Calculated properties

Calculations on Cs2HgClBr3 (Immm) with DFT-PBEsol yield a harmonic average of the effective mass of holes over crystal directions of 0.564 m_0, a VRH shear modulus G of 5.30 GPa, an E_VRH of 14.29 GPa, an isotropic Poisson ratio (VRH) of 0.349 and a longitudinal sound speed in the polycrystalline material of 2.201 km s⁻¹.
With DFT-HSE06, we obtain for Cs2Mg2Zn6As5P (Fmm2) a harmonic average of the effective mass of holes over crystal directions of 0.328 m_0.